First-principles data

Crystal & Case & Theory & Remark & Result \\
\hline
elemental silicon (Si) & monovacancy next to an Al substitutional, charge 0, spin 1/2, about C2h symmetry, nucleus: Si with 3 Si at 2.35 to 2.40 Å and 1 Al at 2.78 Å, 3.69 Å from the atom with the most spin, mean of 4 alike & HSE & sensitive to the k-mesh; rough, as it's sensitive to the k-mesh; the isotropic part lacks core polarization & isotropic HFCC of ²⁹Si -44.9 MHz; anisotropic ²⁹Si hyperfine constant b (A∥ = a + 2b) -6.56 MHz \\
adsorbed Mo(CO) on Mo(110) & - & RPBE//rev-vdW-DF2 & the same calculation in rev-vdW-DF2 missed its lab check & energy of formation from Mo(s), CH4(g), H2O(g) and H2(g) 2.15 eV \\
amorphous InGaZnO4 (cooled at 3 K/ps) & O atom (bonded to 2 In, 1 Ga and 1 Zn; 3.16 Å from the defect) at an O vacancy (charge 0; the missing O was bonded to 3 In; nearest metals In at 1.7 Å, In at 2.1 Å, In at 2.4 Å, Ga at 2.9 Å and Ga at 3.5 Å) & LAK on r2SCAN geometries & such values missed their lab check; a learned potential made the glass; the sign means little, as η is near 1 & ¹⁷O QCC (C_Q) -1.55 MHz \\
4-layer stack of H-MoTe2 in AbA BcB CbC AcA stacking & stacking sequence read from the bottom up, capital letters denote anions & DFT-LDA & not checked against measurements & VBM relative to the vacuum level above -4.927 eV; conduction band edge with respect to the vacuum level above the slab -4.166 eV \\